First-principles data

compound, system, functional, result
fourth transition state in the aqueous cleavage of the Si-O bond of SiF3-OAl(OH)2(H2O) (a cluster model of a silicate of Al) by H3PO4, "3 further explicit waters, etchant at 1 mol/L, associative path; at this point: H transfer", ωB97M-V/SMD//B3LYP-D4, Si-O Wiberg bond order (bond to the leaving group) 0.40; intrinsic atomic orbital charge on the central Si 1.96 e; intrinsic atomic orbital charge on the leaving O -0.86 e
second transition state in the aqueous cleavage of the Si-O bond of SiF3-OTi(OH)3 (a cluster model of a silicate of Ti) by water (helped by H3PO4), "3 further explicit waters, etchant at 1 mol/L, associative path; at this point: H transfer", ωB97M-V/SMD//B3LYP-D4, Si-O Wiberg bond order (bond to the leaving group) 0.71; intrinsic atomic orbital charge on the central Si 2.02 e; intrinsic atomic orbital charge on the leaving O -0.85 e
the first intermediate in the aqueous cleavage of the Si-O bond of Si(OH)3-OSi(OSiH3)3 (a cluster model of SiO2) by HF with H3O⁺, "3 further explicit waters, etchant at 1 mol/L, its parts already together, associative path; at this point: adduct", ωB97M-V/SMD//B3LYP-D4, Si-O Wiberg bond order (bond to the leaving group) 0.55; intrinsic atomic orbital charge on the central Si 1.93 e; intrinsic atomic orbital charge on the leaving O -1.03 e; Si-F Wiberg bond order (new bond) 0.50
Si(CH2CH2CF3)(CH3)2-OSiH3(aq), "reactant state, dash marks the bond to be attacked", ωB97M-V/SMD//B3LYP-D4, Si-O Wiberg bond order (bond to the leaving group) 0.71; intrinsic atomic orbital charge on the central Si 1.59 e; intrinsic atomic orbital charge on the leaving O -1.00 e; HOMO energy -10.181 eV; LUMO energy (may be a diffuse state) 0.940 eV
fourth transition state in the aqueous cleavage of the Si-O bond of SiF3-OSiH3 (a cluster model of SiO2) by OH⁻, "6 further explicit waters, etchant at 1 mol/L, associative path; at this point: H transfer", ωB97M-V/SMD//B3LYP-D4, Si-O Wiberg bond order (bond to the leaving group) 0.42; intrinsic atomic orbital charge on the central Si 1.92 e; intrinsic atomic orbital charge on the leaving O -0.91 e
"fourth transition state in the aqueous cleavage of the Si-O bond of Si-OH at a corner of the cage Si4O6, whose other corners bear H (a cluster model of SiO2) by water", "3 further explicit waters, in pure water, associative path; at this point: Si-O breaks", ωB97M-V/SMD//B3LYP-D4, Si-O Wiberg bond order (bond to the leaving group) 0.20; intrinsic atomic orbital charge on the central Si 1.89 e; intrinsic atomic orbital charge on the leaving O -0.75 e
initial intermediate in aqueous-phase Si–O bond breaking by H3PO4 in the SiF3–OSiH3 cluster model of SiO2, "2 further explicit waters, etchant at 1 mol/L, associative path; at this point: adduct", ωB97M-V/SMD//B3LYP-D4, Si-O Wiberg bond order (bond to the leaving group) 0.70; intrinsic atomic orbital charge on the central Si 2.02 e; intrinsic atomic orbital charge on the leaving O -1.03 e
the second intermediate in the aqueous cleavage of the Si-O bond of SiF2-O in the ring SiF2O(SiH2O) (a cluster model of strained SiO2) by H3PO4, "3 further explicit waters, etchant at 1 mol/L, associative path; at this point: adduct", ωB97M-V/SMD//B3LYP-D4, Si-O Wiberg bond order (bond to the leaving group) 0.67; intrinsic atomic orbital charge on the central Si 1.97 e; intrinsic atomic orbital charge on the leaving O -1.04 e